| Crystal | Space group | System | Functional | Result |
|---|---|---|---|---|
| InBi | P4/nmm | Sn substituting for Bi, 25% Sn | TPSS | density of electronic states g(E) within roughly 0.4 eV on either side of the Fermi level 0.457 states/eV per atom |
| δ-gallium oxide | - | hydrogen replacing oxygen (H_{O}), 1 in 24 | r²SCAN+rVV10 | substitutional energy 5.83 eV |
| WC-type MoN | P-6m2 | (11-20) surface, 10.0 Å film | DFT-LDA | density of electronic states g(E) within roughly 0.2 eV on either side of the Fermi level 0.560 states/eV per atom |
| Zr3SiO8 | Cmmm, #65 | bismuth replacing zirconium (Bi_{Zr}) (site 2 of 2), 1 in 6 | optB88-vdW | substitutional energy 8.20 eV |
| TaNbC2 | P-6m2 | - | GGA-PBE | density of electronic states g(E) within roughly 0.2 eV on either side of the Fermi level 0.420 states/eV per atom; average electron speed at the Fermi level 6.313 10⁵ m/s |
| (11-20)-oriented PbCdS2 surface | R-3m, #166 | 4.0 Å film | GGA-PBEsol | surface energy σ 0.27 J/m2 |
| TiCo6Si3Ge3 | P3m1, #156 | - | GGA-PBE | magnetic moment 0.02 μB/atom |
| Ti4InAlC2 | P-6m2 | neutral Al-on-Ti antisite (site 1 of 2), 32-atom cell | RPBE | density of electronic states g(E) within roughly 0.4 eV on either side of the Fermi level 0.392 states/eV per atom |